[PBEsol] CoPtNi3 (space group I4mm) (remark: without LO-TO splitting): highest zone-center phonon = 268 cm-1
[MACE-MPA-0 (machine-learned potential)] C2 In2 Ta1 Ti3 (space group P3m1) (remark: without LO-TO splitting): highest zone-center phonon = 533 cm-1
[PET-OMat-S (machine-learned potential)] Au4 In3 Pd2 (space group C2/c) (remark: without LO-TO splitting): highest zone-center phonon = 155 cm-1
[SevenNet-0 (machine-learned potential)] Al2 Co5 Ti3 (space group P4/mmm) (remark: without LO-TO splitting): highest zone-center phonon = 308 cm-1
[PET-OMAD-S (machine-learned potential)] S1 Sb1 Sc2 (space group R3m) (remark: without LO-TO splitting): highest zone-center phonon = 325 cm-1
[PBEsol] Ti4SnBiN2 (space group P-6m2) (remark: without LO-TO splitting): highest zone-center phonon = 586 cm-1
[PET-OMat-S (machine-learned potential)] Mo1 O6 V2 (space group P42/mnm) (remark: doubtful: it relaxed to a cell whose proportions differ from the given one's by over 8%; without LO-TO splitting): highest zone-center phonon = 768 cm-1
[PET-OMAD-S (machine-learned potential)] Y2IrSi2 (space group C2/m) (remark: without LO-TO splitting): highest zone-center phonon = 371 cm-1
[PBEsol] As1 Ca1 La1 Se1 (space group R3m) (remark: without LO-TO splitting): highest zone-center phonon = 212 cm-1
[PBEsol] RbSiH3 (space group P21/m) (remark: without LO-TO splitting): highest zone-center phonon = 1868 cm-1
[PBEsol] B1 Bi2 Pd6 (space group Fm-3m) (remark: without LO-TO splitting): highest zone-center phonon = 517 cm-1
[MACE-MPA-0 (machine-learned potential)] MgYNi2Si2 (space group P-3m1) (remark: without LO-TO splitting): highest zone-center phonon = 334 cm-1